r2SCAN run on CoNi2 (C2/m) finished: volume = 10.6 Å³/atom
r2SCAN run on La2Co3Sn5 (Ibam) finished: states at the Fermi level per eV per atom of its element (La 5d) = 0.46, states at the Fermi level per eV per atom of its element (La 4f) = 0.093, states at the Fermi level per eV per atom of its element (Co 3d) = 0.89, states at the Fermi level per eV per atom of its element (Sn 5s) = 0.028, states at the Fermi level per eV per atom of its element (Sn 5p) = 0.23
r2SCAN run on La4AuIn (P21/m) finished: absorption of a small sphere in water (400 to 700 nm) = 20 μm²/μm³, absorption of a small sphere in water (700 to 1350 nm) = 4.4 μm²/μm³
r2SCAN run on La11Ni4Zn9 (Cmmm) finished: states at the Fermi level = 0.73 per eV per atom
r2SCAN run on LaRh2Ga2 (P4/nmm) finished: unscreened plasma energy of free electrons = 3.82 eV, least unscreened plasma energy over polarisations = 2.78 eV, lowest plasmon = 13.33 eV, sunlight absorbed by an opaque piece = 40 %, daylight through a 10 nm film = 23 %, width of hyperbolic range = 0.00 eV
r2SCAN run on CsMgPdF6 (Imma) finished: formation energy = -2.67 eV/atom
r2SCAN+rVV10 run on Zr2Te4O11Cl2 (P-1) finished: elastic constant (C45) = -1.6 GPa, elastic constant (C46) = 3.3 GPa, elastic constant (C56) = 5.8 GPa
r2SCAN shifted to the HSE06 gap run on Sr2AgFe2N3 (C2/c) finished: refractive index at 589 nm (at 10° from b) = 2.85, refractive index at 589 nm (at 15° from a) = 3.69, refractive index at 589 nm (at 13° from c) = 3.93
r2SCAN shifted to the HSE06 gap run on Na3La2US6 (C2/m) finished: refractive index at 589 nm (at 47° from a) = 1.78, refractive index at 589 nm (at 22° from b) = 2.14, refractive index at 589 nm (at 41° from c) = 2.22
r2SCAN run on La3Mg2Au3In (Amm2) finished: states at Fermi level with spin-orbit coupling = 0.66 per eV per atom
r2SCAN+rVV10 run on AgAuSb4 (P2_1/c) finished: reflectance (450 nm) = 66 %, reflectance (550 nm) = 64 %, reflectance (633 nm) = 66 %, reflectance (650 nm) = 67 %
r2SCAN run on KPaV2O8 (P-3m1) finished: bulk modulus = 30 GPa
r2SCAN run on Mg5Pd4Zn (P4/mmm) finished: interband ε2 (3 eV) = 5.8, interband ε2 (5 eV) = 3.6
r2SCAN run on VIrSn (F-43m) finished: electron density of states mass = 1.1 m_e, effective density of conduction states at 300 K = 2.9e+19 per cm³, distance to the next conduction band = 0.81 eV, hole mass = 1.0 m_e, hole density of states mass = 4.3 m_e, effective density of valence states at 300 K = 2.3e+20 per cm³
r2SCAN run on Nb3BAs (Cmcm) finished: absorption of a small sphere in water (400 to 700 nm) = 13 μm²/μm³, absorption of a small sphere in water (700 to 1350 nm) = 4.8 μm²/μm³
r2SCAN shifted to the HSE06 gap run on Na2ThP2 (P-3m1) finished: refractive index at long wavelengths = 2.89, electronic permittivity = 8.35, refractive index at 589 nm = 3.67, birefringence at long wavelengths = 0.340, birefringence at 589 nm = 0.728, onset of direct absorption at 1 per μm = 2.25 eV
HSE06 run on Ba3BiN (P6_3/mmc) finished: theoretical least direct gap = 1.41 eV, theoretical band gap with spin-orbit coupling = 0.99 eV, theoretical least direct gap with spin-orbit coupling = 0.99 eV
r2SCAN run on Na3BP2 (P2_1/c) finished: formation energy = -0.47 eV/atom
r2SCAN+U run on Cs3Co(NO2)6 (cesium cobaltinitrite) (Fm-3) finished: energy above hull = 93 meV/atom, density = 3.45 g/cm³
r2SCAN run on Sc6Rh2Al (Immm) finished: theoretical band gap = 0.00 eV
r2SCAN+rVV10 run on Ca4SnBi2 (C2/m) finished: absorption of a small sphere in water (400 to 700 nm) = 16 μm²/μm³, absorption of a small sphere in water (700 to 1350 nm) = 2.5 μm²/μm³
r2SCAN run on Y5Pd4Pt (P4/mmm) finished: mean Bader charge (Y) = 1.67 e, mean Bader charge (Pd) = -1.63 e, mean Bader charge (Pt) = -1.86 e
r2SCAN+rVV10 run on K4ScPu3S8 (R-3m) finished: magnetisation = 0.42 T
r2SCAN run on Cs4AuSe (I41/amd) finished: wavelength (dip in reflectance) = 400 nm, reflectance (dip in reflectance) = 11 %